DFT results

DFT (r2SCAN) gives a (110)-oriented BaGa2Al4 surface (Cmmm) (8.6 Å thick film) a mean nearest-neighbor separation of 2.728 angstrom, a slab thickness between the outermost nuclei of 7.535 angstrom and a smallest interatomic separation of 2.519 angstrom.
DFT (r2SCAN) gives a (010)-oriented Zr2CoGe surface (P21/m) (11.2 Å thick film) a mean nearest-neighbor separation of 2.484 angstrom, a slab thickness between the outermost nuclei of 9.639 angstrom and a smallest interatomic separation of 2.405 angstrom.